α-cristobalite SiO₂(101) terminated by 4.9 non-geminal single silanol groups per nm², reaction O-W(NtBu)2(NMe2)* + O3 → O-W(NtBu)2(NMeCH2-OOOH)* (oxidant's insertion; following O-H* + W(NtBu)2(NMe2)2 → O-W(NtBu)2(NMe2)* + HNMe2; the grafted W is bonded to one O of the surface), A = 1.63 nm² per surface cell by HSE06-D3(BJ)//r2SCAN+rVV10 (remark: not checked against measurements; a higher saddle may lie on the way; a lower path may exist; an electron probably moves on adsorption; one determinant describes ozone poorly; the surface has already gained unpaired spins) → activation energy with respect to the adsorbed reactant 0.58 eV, overall barrier height, largest energy difference between any state and a later, higher one 0.58 eV